First-principles data

Task: estimate the ωB97M-V//ωB97X-D3(BJ) result for gaseous AsH(tBu) (name: (tert-butyl)hydridoarsenic).
Answer: change in the cation's energy on relaxing from the neutral's geometry (the cation is rearranged) -0.61 eV and change in the anion's energy on relaxing from the neutral's geometry -0.04 eV

Task: estimate the ωB97M-V//ωB97X-D3(BJ) result for gaseous Ru(CO)(PH3) (name: carbonyl(phosphine)ruthenium) (remark: a ground state's spin is unsure).
Answer: change in the cation's energy on relaxing from the neutral's geometry -0.52 eV and change in the anion's energy on relaxing from the neutral's geometry -0.07 eV

Task: estimate the ωB97M-V//ωB97X-D3(BJ) result for gaseous MoO2(Me-amd) (name: (N,N'-dimethylacetamidinato)dioxomolybdenum).
Answer: change in the cation's energy on relaxing from the neutral's geometry -0.43 eV and change in the anion's energy on relaxing from the neutral's geometry -0.35 eV

Task: estimate the ωB97M-V//ωB97X-D3(BJ) result for gaseous AgCp (name: (cyclopentadienyl)silver).
Answer: change in the cation's energy on relaxing from the neutral's geometry -0.32 eV and change in the anion's energy on relaxing from the neutral's geometry -0.14 eV

Q: What does ωB97M-V//ωB97X-D3(BJ) give for gaseous TaO(OMe)3 (name: trimethoxooxotantalum)?
A: The change in the cation's energy on relaxing from the neutral's geometry is -1.05 eV.

Task: estimate the ωB97M-V//ωB97X-D3(BJ) result for gaseous Mg(NMe2)(OH) (name: (dimethylamido)(hydroxo)magnesium) (remark: a structure keeps a stray imaginary mode).
Answer: change in the cation's energy on relaxing from the neutral's geometry -0.22 eV

Q: What does ωB97M-V//ωB97X-D3(BJ) give for gaseous ZrCp2 (name: bis(cyclopentadienyl)zirconium)?
A: The change in the cation's energy on relaxing from the neutral's geometry is -0.11 eV and the change in the anion's energy on relaxing from the neutral's geometry is -0.03 eV.

Q: What does ωB97M-V//ωB97X-D3(BJ) give for gaseous imidazole?
A: The change in the cation's energy on relaxing from the neutral's geometry is -0.26 eV.

Q: What does ωB97M-V//ωB97X-D3(BJ) give for gaseous acac (name: the neutral radical of the acetylacetonato ligand)?
A: The change in the cation's energy on relaxing from the neutral's geometry (the cation is rearranged) is -1.51 eV and the change in the anion's energy on relaxing from the neutral's geometry is -0.27 eV.

Task: estimate the ωB97M-V//ωB97X-D3(BJ) result for gaseous InMe3 (name: trimethylindium (TMIn)).
Answer: change in the cation's energy on relaxing from the neutral's geometry -1.06 eV

Task: estimate the ωB97M-V//ωB97X-D3(BJ) result for gaseous InMe2(AsH3) (name: (arsine)dimethylindium).
Answer: change in the cation's energy on relaxing from the neutral's geometry -0.97 eV and change in the anion's energy on relaxing from the neutral's geometry -0.54 eV

Q: What does ωB97M-V//ωB97X-D3(BJ) give for gaseous AlH2(SMe) (name: dihydrido(methanethiolato)aluminium)?
A: The change in the cation's energy on relaxing from the neutral's geometry is -0.39 eV.

Q: What does ωB97M-V//ωB97X-D3(BJ) give for gaseous Ir(acac)(C2H4) (name: (acetylacetonato)(ethylene)iridium)?
A: The change in the cation's energy on relaxing from the neutral's geometry is -0.10 eV and the change in the anion's energy on relaxing from the neutral's geometry is -0.58 eV.

Task: estimate the ωB97M-V//ωB97X-D3(BJ) result for gaseous Mn(EtCp) (name: (ethylcyclopentadienyl)manganese).
Answer: change in the cation's energy on relaxing from the neutral's geometry -0.25 eV and change in the anion's energy on relaxing from the neutral's geometry -0.13 eV

Task: estimate the ωB97M-V//ωB97X-D3(BJ) result for gaseous LaI2 (name: lanthanum diiodide).
Answer: change in the cation's energy on relaxing from the neutral's geometry 0.03 eV and change in the anion's energy on relaxing from the neutral's geometry -0.33 eV

Q: What does ωB97M-V//ωB97X-D3(BJ) give for gaseous Sc(SH)2 (name: bis(sulfanyl)scandium)?
A: The change in the cation's energy on relaxing from the neutral's geometry is -0.42 eV and the change in the anion's energy on relaxing from the neutral's geometry is -0.08 eV.

Q: What does ωB97M-V//ωB97X-D3(BJ) give for gaseous AuCl(CNMe) (name: chloro(methyl isocyanide)gold)?
A: The change in the cation's energy on relaxing from the neutral's geometry is -0.04 eV.

Q: What does ωB97M-V//ωB97X-D3(BJ) give for gaseous Te(SiMe3) (name: (trimethylsilyl)tellurium)?
A: The change in the cation's energy on relaxing from the neutral's geometry is -0.22 eV and the change in the anion's energy on relaxing from the neutral's geometry is -0.14 eV.

Q: What does ωB97M-V//ωB97X-D3(BJ) give for gaseous PH2I (name: iodophosphine)?
A: The change in the cation's energy on relaxing from the neutral's geometry is -0.15 eV and the change in the anion's energy on relaxing from the neutral's geometry is -1.11 eV.

Q: What does ωB97M-V//ωB97X-D3(BJ) give for gaseous MoCp2Cl2 (name: dichlorobis(cyclopentadienyl)molybdenum)?
A: The change in the cation's energy on relaxing from the neutral's geometry is -0.34 eV and the change in the anion's energy on relaxing from the neutral's geometry (the anion is in loosely held pieces) is -1.44 eV.

Q: What does ωB97M-V//ωB97X-D3(BJ) give for gaseous SnCl3(OAc) (name: (acetato)trichlorotin)?
A: The change in the cation's energy on relaxing from the neutral's geometry (the cation is rearranged) is -1.17 eV and the change in the anion's energy on relaxing from the neutral's geometry is -1.43 eV.

Task: estimate the ωB97M-V//ωB97X-D3(BJ) result for gaseous Te(OH)2 (name: dihydroxotellurium).
Answer: change in the cation's energy on relaxing from the neutral's geometry -0.23 eV

Task: estimate the ωB97M-V//ωB97X-D3(BJ) result for gaseous Rh(Me-amd) (name: (N,N'-dimethylacetamidinato)rhodium) (remark: a ground state's spin is unsure).
Answer: change in the cation's energy on relaxing from the neutral's geometry -0.18 eV

Q: What does ωB97M-V//ωB97X-D3(BJ) give for gaseous RuF2(CO)4 (name: tetracarbonyldifluororuthenium)?
A: The change in the cation's energy on relaxing from the neutral's geometry is -0.66 eV and the change in the anion's energy on relaxing from the neutral's geometry (the anion is in loosely held pieces) is -0.91 eV.